Simulation summary

We ran r²SCAN on the V_O–P_Si center in α-quartz silica (P3_221) (remark: the host may rearrange around P_Si–v_O(+2)) and found that its binding energy (positive if they attract) (P_Si(+1) + v_O(+1) → P_Si–v_O(+2)) is 0.18 eV.
We ran HSE06 on the Mg_Hf–F_O center in o-hafnium oxide (Pca2_1) (remark: the host may rearrange around F_O–Mg_Hf(+1); the host may rearrange around Mg_Hf(0)) and found that its binding energy (positive if they attract) (F_O(+1) + Mg_Hf(0) → F_O–Mg_Hf(+1)) is 0.67 eV.
We ran PBE0 on interstitial O next to interstitial O in alpha-Al2O3 (R-3c) and found that its binding energy (positive if they attract) (O_i(+1) + O_i(+1) → O_i–O_i(+2)) is 0.28 eV, its binding energy (positive if they attract) (O_i(0) + O_i(+1) → O_i–O_i(+1)) is 0.55 eV, its binding energy (positive if they attract) (O_i(0) + O_i(0) → O_i–O_i(0)) is 0.40 eV and its binding energy (positive if they attract) (O_i(-2) + O_i(0) → O_i–O_i(-2)) is 0.80 eV.
We ran r²SCAN on the Sr_Zr–Ca_Zr center in baddeleyite (zirconia) and found that its binding energy (positive if they attract) (Ca_Zr(-2) + Sr_Zr(-2) → Ca_Zr–Sr_Zr(-4)) is -0.63 eV.
When Ca on Ga's site next to a vacancy of Ga in β-Ga2O3 (C2/m) is calculated with HSE06 (remark: Ca_Ga–v_Ga can rearrange into a lower defect; the host may rearrange around v_Ga(-2); v_Ga can rearrange into a lower defect), the binding energy (positive if they attract) (Fermi level at mid-gap) is 0.55 eV.
When the H_i–Y_Ge center in α-quartz germanium dioxide (P3_121) is calculated with HSE06 (remark: Y_Ge can rearrange into a lower defect), the binding energy (positive if they attract) (Fermi level at mid-gap) is 1.55 eV and the binding energy (positive if they attract) (between neutral defects) is 4.95 eV.
When the Si_Hf–La_Hf center in ordered Hf0.5Zr0.5O2 (Pc) (alloy with ordered site occupancy) is calculated with HSE06 (remark: the host may rearrange around La_Hf–Si_Hf(+2); the host may rearrange around La_Hf(+2)), the binding energy (positive if they attract) (Fermi level at the host's own trapped hole's level) is 0.35 eV.
We ran HSE06 on the F_C–Be_Si center in 4H-silicon carbide and found that its binding energy (positive if they attract) (Fermi level at the valence band's top) is 2.97 eV, its binding energy (positive if they attract) (Fermi level at mid-gap) is 3.53 eV, its binding energy (positive if they attract) (Fermi level at the conduction band's bottom) is 2.28 eV and its binding energy (positive if they attract) (between neutral defects) is 5.97 eV.
When the O_N–C_Si center in β-silicon nitride is calculated with HSE06 (remark: the host may rearrange around O_N(-1)), the binding energy (positive if they attract) (C_Si(0) + O_N(-1) → C_Si–O_N(-1)) is 2.57 eV and the binding energy (positive if they attract) (C_Si(-1) + O_N(-1) → C_Si–O_N(-2)) is 2.24 eV.